First-principles data

Task: estimate the B1WC result for BaSrLaBiO6 in Cm (at the lattice parameters of BaSrLaTaO6).
Answer: onset of strong absorption (10 per μm) 4.506 eV, reflectance at 589 nm 11.76 %, refractive index at 589 nm 2.044, extinction coefficient at 589 nm 0.000, refractive index at 193 nm 2.188 and extinction coefficient at 193 nm 0.083

Task: estimate the PBEsol result for VCu6In in P4/mmm (remark: not the ground state).
Answer: lowest optical phonon at the zone centre (negative if imaginary) 92.67 cm⁻¹

Q: What does r2SCAN+D3(BJ) give for C16H11IO in P1 (pressure: 2 GPa)?
A: The longest distance from C to its first shell of neighbours is 1.497 Å and the change in volume is -12.92 %.

Task: estimate the SG4 result for Cd3Zn2Se5 in Imm2.
Answer: formation energy -0.6 eV/atom

Q: What does PBEsol give for B3 BeS ((111) plane strained biaxially by +0.75%)?
A: The hole mass (harmonic mean over directions) is 0.476 m_e, the energy relative to the unstrained cell is 1.097 meV/atom and the mean in-plane stress, positive in tension is 1.688 GPa.

Q: What does PBEsol give for In2Al3P5 in R3m (+0.75% biaxial strain in the (10-10) plane)?
A: The hole mass (harmonic mean over directions) is 0.300 m_e, the energy relative to the unstrained cell is 1.134 meV/atom and the mean in-plane stress, positive in tension is 1.096 GPa.

Q: What does MACE-MPA-0 (machine-learned potential) give for Mn4OsGe in Cmmm?
A: The lowest optical phonon at the zone centre (negative if imaginary) is 81.60 cm⁻¹.

Task: estimate the PBEsol result for Rb2PbSn2Se4 in C2/m (remark: doubtful).
Answer: mean electron effective mass 0.50 m_e

Task: estimate the MACE-MPA-0 (machine-learned potential) result for Ti3Co2Au3 in P-62m.
Answer: shear modulus (Hill average) 53.93 GPa, Young's modulus (Hill average) 144.8 GPa, elastic constant C11 254.7 GPa, elastic constant C12 130.2 GPa, elastic constant C13 112.3 GPa and elastic constant C33 186.3 GPa

Task: estimate the PBEsol result for TiNbAl6 in C2/m.
Answer: density of states within about 0.2 eV of the Fermi level 0.335 states/eV per atom

Q: What does HSE06 give for Fr2NiH4 in I4/mmm (remark: doubtful)?
A: The hole mass (harmonic mean over directions) is 8.020 m_e.

Task: estimate the PET-OMat-S (machine-learned potential) result for PbGeAs2 in I-42d (remark: doubtful: it relaxed to a cell whose proportions differ from the given one's by over 8%; without LO-TO splitting).
Answer: highest zone-center phonon frequency 253 cm-1

Task: estimate the MACE-MPA-0 (machine-learned potential) result for LiNi5 in Cmmm.
Answer: volume 11 Å³/atom

Task: estimate the PBEsol result for SiC in P3m1.
Answer: elastic constant C33 527.4 GPa, elastic constant C44 119.8 GPa, Poisson's ratio (Hill average) 0.188, longitudinal speed of sound in a polycrystal 11.75 km/s, transverse speed of sound in a polycrystal 7.282 km/s and elastic Debye temperature 1086 K
Experimentally, SiC (3C, F-43m) has a Debye temperature of 1200 K (300 K). Experimentally, SiC (phase not stated) has a longitudinal speed of sound of 11.73 km/s (ultrasonic) and a transverse speed of sound of 7.2 km/s (ceramic, armour-grade tile, density 3.155 g/cm3, ultrasonic). Experimentally, SiC (α (mainly 6H), P63mc) has a Poisson's ratio of 0.16 (ceramic, pressureless sintered with B, residual graphite, density 3.163 g/cm3, ultrasonic wave speeds).

Q: What does LDA (VWN) give for VCuSn2 in P4/mmm (remark: not the ground state; doubtful)?
A: The density of states within about 0.2 eV of the Fermi level is 0.887 states/eV per atom and the mean Fermi velocity is 3.790 10⁵ m/s.

Q: What does PBEsol+DMFT give for MgRh4ZnGa2 in P4/mmm (P4/mmm order with 67% unlike pairs)?
A: The largest lasting moment of a d shell in the paramagnet is 0.026 μB, the largest instantaneous moment of a d shell is 1.108 μB and the mass enhancement of the quasiparticles is 1.114.

Q: What does rev-vdW-DF2 give for In2Ga2SSe5 in Cm?
A: The lattice constant a is 19.95 Å, the lattice constant b is 3.760 Å, the lattice constant c is 6.879 Å, the density is 5.446 g/cm³, the mean distance to the nearest neighbour is 2.559 Å and the β of the conventional cell is 109.8 °.

Q: What does PBEsol give for TiAu2Ag6 in C2/m?
A: The density of states within about 0.2 eV of the Fermi level is 0.464 states/eV per atom.

Q: What does PBEsol give for B4NP2As in Pmm2?
A: The calculated band gap is 0.2 eV.

Q: What does GFN1-xTB (tight binding) give for CuAu-ordered InGaP2 ((001) plane strained biaxially by +2.4%)?
A: The energy relative to the unstrained cell is 7.765 meV/atom and the mean in-plane stress, positive in tension is 2.113 GPa.

Task: estimate the HSE06 result for MnGaSbS in R3m (remark: not the ground state).
Answer: formation energy -0.6 eV/atom

Q: What does PBEsol give for HfZrIr2Co2In2 in P-4m2 ((001) plane strained biaxially by -1.6%)?
A: The volume is 16 Å³/atom.

Task: estimate the AM05 result for Co3GaC in Pm-3m.
Answer: lowest optical phonon at the zone centre (negative if imaginary) 169.5 cm⁻¹

Task: estimate the HSE06 result for K2LiAg3V2O8 in P-4 ((001) plane strained biaxially by -1%).
Answer: calculated smallest direct gap 3.251 eV